Calculated properties

Crystal & Space group & Theory & Formation energy from the elements [eV/atom] & observed \\
\hline
Ba$_{6}$HgSn$_{2}$ & P-62m & PBE & -0.48 & - \\
Mg3Tl & I4/mmm & r2SCAN & -0.03 & - \\
calcium magnesium pyrophosphate & C2 & r2SCAN & -2.88 & - \\
vanadium pentoxide & P4/n & r2SCAN & -2.48 & V2O5 (Pmmn): formation enthalpy = -373 kcal/mol (298 K) \\
chalcopyrite copper gallium sulfide & I-42d & r2SCAN+rVV10 & -0.71 & - \\
HfMoC$_{2}$ & R-3m & r2SCAN & -0.52 & - \\
CsNb(PO4)2 & C2/m & r2SCAN & -2.62 & - \\
ZnIn$_{2}$SeS$_{3}$ & P2$_{1}$/m & r2SCAN & -0.80 & - \\